Calculated properties

SiH<sub>3</sub>SiH<sub>2</sub> adsorbed on Si-terminated NiSi<sub>2</sub>(111) with 15.6 × 10¹⁴ atoms/cm² of predeposited Si, periodic surface cell of 1.15 square nanometres / rev-vdW-DF2 (remark: the surface itself rearranges; the layer rearranges into a lower form than its reference) / shortest bond from adsorbate Si to surface Si 2.35 Å / longest Si-H bond length within the adsorbate 1.50 Å / Si-Si bond length within the adsorbate 2.35 Å
bare GaN(10-10), ordered monolayer of the phosphonic acid C11H25O3P (R-PO(OH)2 → RPO3H* + H*, R = undecyl, H* on a surface anion) / r2SCAN+rVV10 on rev-vdW-DF2 geometries (remark: not checked against measurements; a small difference, which magnifies errors; at one density or more, protons moved, so the layer isn't quite the equation's product) / reaction energy per added molecule (on going from 2.43 to 3.04 per nm², negative if favourable) -6.7 eV / reaction energy per added molecule (on going from 3.04 to 4.06 per nm², negative if favourable) -2.7 eV
gas-phase ligand-exchange reaction SiHCl(CH<sub>3</sub>)<sub>2</sub> + BH<sub>3</sub> → SiH<sub>2</sub>ClCH<sub>3</sub> + BH<sub>2</sub>CH<sub>3</sub> / transition-state theory with Eckart tunneling on ωB97M-V//ωB97X-D3(BJ) (remark: not checked against measurements) / log10 of the reaction probability per collision (100 °C, high-pressure limit) -12.8 / log10 of the reaction probability per collision (200 °C, high-pressure limit) -11.2 / log10 of the reaction probability per collision (300 °C, high-pressure limit) -10.2 / log10 of the reaction probability per collision (400 °C, high-pressure limit) -9.4
the reaction SiCl* + H* → HCl* + Si* on Ni-terminated δ-Ni2Si(100) (axes b < a < c) precovered with 15.3 Si per nm², 1.05 nm² cell / harmonic transition-state theory on optB88-vdW//rev-vdW-DF2 (remark: the same calculation in rev-vdW-DF2 missed its lab check on clean surfaces' barriers; the barrier may be too high, as the path starts above the reactants' lowest state) / log10 of the backward rate constant in s⁻¹ (300 °C, per site at unit coverages) 8.8